Computed values

Compound; System; Theory; Remark; Result
WF₆ on an a-Ta₂O₅ surface with an OH density of 4.7 nm⁻²; 0.79 intact molecules per nm²; r2SCAN+rVV10; "one small patch, and a learned potential made the glass; the surface is metastable, as it has a lower form"; "slab deformation energy 0.75 eV; energy cost of distorting the adsorbate from its free geometry to its adsorbed geometry 1.56 eV; interaction energy of the deformed adsorbate and surface -3.50 eV; dispersion component of the adsorption energy from the nonlocal correlation functional -0.37 eV"
acetic acid adsorbed on Ge(111), with one H on each top Ge atom; 0.80 intact molecules per nm²; r2SCAN+rVV10; -; "slab deformation energy 0.01 eV; energy cost of distorting the adsorbate from its free geometry to its adsorbed geometry 0.00 eV; interaction energy of the deformed adsorbate and surface -0.25 eV; dispersion component of the adsorption energy from the nonlocal correlation functional -0.16 eV"
OH adsorbed on fluorinated anatase TiO2(001), with 4.7 terminal F per nm²; coverage 0.78 per nm², intact; r2SCAN+rVV10; the real surface's reconstruction is left out; "slab deformation energy 2.25 eV; energy cost of distorting the adsorbate from its free geometry to its adsorbed geometry 0.00 eV; interaction energy of the deformed adsorbate and surface -3.31 eV; dispersion component of the adsorption energy from the nonlocal correlation functional -0.16 eV; zero-point energy change upon adsorption (ΔZPE) 0.13 eV; highest-frequency harmonic mode of the adsorbate 3706 1/cm"
CO* on bixbyite In₂O₃(111) fluorinated to 10.1 F per nm²; 0.56 intact molecules per nm²; r2SCAN+rVV10; one of several forms of this termination; "slab deformation energy 0.09 eV; energy cost of distorting the adsorbate from its free geometry to its adsorbed geometry 0.00 eV; interaction energy of the deformed adsorbate and surface -0.68 eV; dispersion component of the adsorption energy from the nonlocal correlation functional -0.13 eV; zero-point energy change upon adsorption (ΔZPE) 0.05 eV; highest-frequency harmonic mode of the adsorbate 2259 1/cm"
Mo(CO)6 adsorbed on fluorinated bixbyite Y2O3(111), with 3.1 bridging F per nm²; coverage 0.52 per nm², intact; r2SCAN+rVV10; a bond of the surface opens; "slab deformation energy 5.51 eV; energy cost of distorting the adsorbate from its free geometry to its adsorbed geometry 3.19 eV; interaction energy of the deformed adsorbate and surface -9.96 eV; dispersion component of the adsorption energy from the nonlocal correlation functional -0.58 eV"
SiMe3Cl adsorbed on GaAs(110), with one OH on each top Ga and one H on each top As; 0.74 intact molecules per nm²; r2SCAN+rVV10; "the surface is metastable, as it has a lower form; at best metastable, as a reacted form is lower in r2SCAN+rVV10"; "slab deformation energy 0.09 eV; energy cost of distorting the adsorbate from its free geometry to its adsorbed geometry 0.04 eV; interaction energy of the deformed adsorbate and surface -0.65 eV; dispersion component of the adsorption energy from the nonlocal correlation functional -0.29 eV"
GaMe3 adsorbed on Si(111), with one F on each top Si atom; 0.87 intact molecules per nm²; r2SCAN+rVV10; an idealized termination; "slab deformation energy 0.00 eV; energy cost of distorting the adsorbate from its free geometry to its adsorbed geometry 0.00 eV; interaction energy of the deformed adsorbate and surface -0.34 eV; dispersion component of the adsorption energy from the nonlocal correlation functional -0.23 eV"
pyridine adsorbed on AlN(10-10), with one F on each top Al and one H on each top N; 1.08 intact molecules per nm²; r2SCAN+rVV10; -; "slab deformation energy 0.12 eV; energy cost of distorting the adsorbate from its free geometry to its adsorbed geometry 0.01 eV; interaction energy of the deformed adsorbate and surface -0.82 eV; dispersion component of the adsorption energy from the nonlocal correlation functional -0.25 eV"